Calculations on a Zn atom (neighbours O at 1.86, 1.92, 1.98 and 1.99 Å; nearest metal Zn at 2.98 Å; 2.44 Å from the defect) at interstitial H (charge +1; as a hydroxyl; nearest metals Zn at 2.4 Å, Zn at 2.4 Å, Zn at 2.5 Å, Ga at 2.6 Å and Zn at 2.6 Å) in amorphous mixed oxide of indium, gallium and zinc in the atomic proportions 1:3:6 with HSE06 ΔSCF on r²SCAN geometries (remark: not checked against measurements; a learned potential made the glass; without the cell's charged background, about 0.2 eV higher per unit of positive charge) yield a Zn 2p BE shift vs. mean Zn BE of the defect-free film of -0.27 eV.

With r²SCAN ΔSCF, we obtain for a Zn atom (neighbours O at 1.95, 1.96, 1.99 and 1.99 Å; nearest metal Zn at 2.91 Å) in amorphous In-Zn oxide (In:Zn = 1:2) (defect-free, quenched sample 7) (remark: not checked against measurements; a learned potential made the glass) a Zn 2p BE shift vs. mean Zn BE of the defect-free film of -0.16 eV.

Calculations on a Zn atom (neighbours O at 1.95, 1.98 and 2.05 Å; H at 1.57 Å; nearest metal Zn at 2.63 Å; 1.57 Å from the defect) at an O vacancy with one H 2.2 Å away (charge -1; as H on metal; the missing O was bonded to 4 Zn; the metals nearest to the vacant site are Zn at 1.6 Å, Zn at 1.6 Å, Zn at 1.9 Å, Zn at 2.3 Å and Zn at 3.4 Å) in amorphous In-Zn oxide (In:Zn = 1:5) with HSE06 ΔSCF on r²SCAN geometries (remark: not checked against measurements; a learned potential made the glass; it may ionize in a larger cell; metals trap two of the electrons, and in HSE06 such forms are almost never as stable as charge +1; without the cell's charged background, about 0.2 eV higher per unit of positive charge) yield a Zn 2p BE shift vs. mean Zn BE of the defect-free film of -0.01 eV.

With HSE06 ΔSCF on r²SCAN geometries, we obtain for a Zn atom (neighbours O at 1.87, 1.92 and 1.93 Å; nearest metal Ga at 3.01 Å; 2.61 Å from the defect) at an O vacancy (charge +2; the missing O was bonded to 2 Ga and 1 Zn; nearest metals Zn at 2.6 Å, Zn at 3.0 Å, Ga at 3.1 Å, Ga at 3.2 Å and Ga at 3.6 Å) in amorphous Ga-Zn oxide (Ga:Zn = 2:1) (remark: not checked against measurements; a learned potential made the glass; without the cell's charged background, about 0.2 eV higher per unit of positive charge) a Zn 2p BE shift vs. mean Zn BE of the defect-free film of 1.12 eV.